At the r2SCAN level, an In atom (bonded to 5 O; 2.60 Å from the defect) at interstitial H (charge +1; as a hydroxyl; nearest metals Ga at 2.4 Å, In at 2.6 Å, Zn at 2.7 Å, Zn at 2.7 Å and Ga at 2.9 Å) in amorphous InGaZnO₄ quenched at 3 K/ps (remark: not checked against measurements; a learned potential made the glass; without the cell's charged background, about 0.2 eV higher per unit of positive charge; with the core hole its sign may differ) shows an initial-state In 1s core-level binding energy shift relative to the In average in the defect-free film of 0.27 eV and an initial-state ΔBE(In 1s) vs. the same atom without the defect of 0.12 eV.